CrGaB in Cmcm, no. 63 by DFT (r2SCAN) -> density 7.17 g/cm³, energy above competing phases 140 meV/atom, cohesive energy 4.32 eV/atom, states at Fermi level 0.29 per eV per atom
CoNi2Pt in P4/mmm, no. 123, elements: metals by DFT (r2SCAN) -> energy of the cheapest swap of two unlike atoms -0.05 eV
Mn3FeAl2Ta2N8 in Pc by DFT (r2SCAN) -> magnetic moment 0.06 μB per atom
Li12Ag12Cu10Se3I32 in P3, no. 143 by r²SCAN+rVV10 (remark: the magnetic order is undecided) -> largest atomic moment 0.17 μB, magnetisation 0.01 T, size of the spin polarisation at Fermi level 48 %, lead of parallel spins over the best other order 0.0 meV per magnetic atom
Hg10GeTcSe4S8(010) surface in Pc, no. 7 by r²SCAN+rVV10 (remark: perhaps lowered by a distortion) -> surface energy 0.31 J/m²
Zr2O3(TeO3) in P2_1, no. 4 by hybrid DFT (HSE06) -> computed band gap 4.50 eV
Sr16AcBi7Sc7PaO48 in P-1, no. 2 by hybrid DFT (HSE06) -> volume 14.1 Å³ per atom
CaAlGeN3 in Cc, no. 9 by G₀W₀@r²SCAN -> computed band gap by G0W0 5.10 eV